Calculated properties

monoclinic Ca6LaZn2 in C2/m / r²SCAN / La 5d PDOS per atom integrated over occupied states 2.8 / E_F-referenced center of mass of the occupied La 5d partial DOS -1.02 eV / La 4f PDOS per atom integrated over occupied states 0.1 / E_F-referenced center of mass of the occupied La 4f partial DOS -0.58 eV / Zn 3d PDOS per atom integrated over occupied states 10 / E_F-referenced center of mass of the occupied Zn 3d partial DOS -7.08 eV
orthorhombic Ca3CuAu6Ge4 in Imm2 / r²SCAN / Ge 4p PDOS per atom integrated over occupied states 3.3 / E_F-referenced center of mass of the occupied Ge 4p partial DOS -3.31 eV
tetragonal Y2AgAu3Zn4 in P-4m2 / r²SCAN / Zn 3d PDOS per atom integrated over occupied states 10 / E_F-referenced center of mass of the occupied Zn 3d partial DOS -7.57 eV
orthorhombic Mg2MnPt3 in Cmmm / r²SCAN / Mn 3d PDOS per atom integrated over occupied states 5.5 / E_F-referenced center of mass of the occupied Mn 3d partial DOS -3.28 eV / Pt 5d PDOS per atom integrated over occupied states 9.3 / E_F-referenced center of mass of the occupied Pt 5d partial DOS -3.42 eV
orthorhombic CoAsTe in Pmn21 / r²SCAN / Co 3d PDOS per atom integrated over occupied states 7.9 / E_F-referenced center of mass of the occupied Co 3d partial DOS -2.20 eV / As 4s PDOS per atom integrated over occupied states 1.8 / E_F-referenced center of mass of the occupied As 4s partial DOS -11.29 eV / As 4p PDOS per atom integrated over occupied states 3.5 / E_F-referenced center of mass of the occupied As 4p partial DOS -3.73 eV
rhombohedral Ba3Lu4O9 in R32 / r²SCAN / Ba 5p PDOS per atom integrated over occupied states 5.9 / Ba 5p-band center vs. VBM (occupied states) -11.29 eV / Lu 5d PDOS per atom integrated over occupied states 1.3 / Lu 5d-band center vs. VBM (occupied states) -2.36 eV / Lu 4f PDOS per atom integrated over occupied states 14 / Lu 4f-band center vs. VBM (occupied states) -1.57 eV
trigonal Y2AgIn3 in P3m1 / r²SCAN / In 5p PDOS per atom integrated over occupied states 2.4 / E_F-referenced center of mass of the occupied In 5p partial DOS -2.60 eV
triclinic C16H16HgN2O8S2 in P-1 / r2SCAN+rVV10 / C 2p PDOS per atom integrated over occupied states 2.8 / C 2p-band center vs. VBM (occupied states) -4.95 eV / O 2p PDOS per atom integrated over occupied states 4.5 / O 2p-band center vs. VBM (occupied states) -3.21 eV / S 3p PDOS per atom integrated over occupied states 3.7 / S 3p-band center vs. VBM (occupied states) -3.90 eV